Calculated properties

cubic silicon(100) with a tetragonal Sr2Nb5O9(001) overlayer
functional: r²SCAN+rVV10 with HSE06 band edges
remark: this method failed a lab check: a barrier's change between two metals on one substrate
electron barrier height: 0.695 eV
hole barrier height: 0.420 eV

orthorhombic germanium difluoride (101) with a hexagonal hafnium(10-10) overlayer
functional: r²SCAN+rVV10 with HSE06 band edges
remark: this method failed a lab check: a barrier's change between two metals on one substrate
electron barrier height: 1.87 eV
hole barrier height: 3.27 eV

cubic aluminum arsenide (100) with a cubic scandium monosulfide (100) overlayer
functional: r²SCAN+rVV10 with HSE06 band edges
remark: this method failed a lab check: a barrier's change between two metals on one substrate
electron barrier height: 0.755 eV
hole barrier height: 1.22 eV

rhombohedral aluminum fluoride (0001) with a cubic gold(111) overlayer, fit 4
functional: r²SCAN+rVV10 with HSE06 band edges
remark: this method failed a lab check: a barrier's change between two metals on one substrate
electron barrier height: 1.55 eV
hole barrier height: 9.19 eV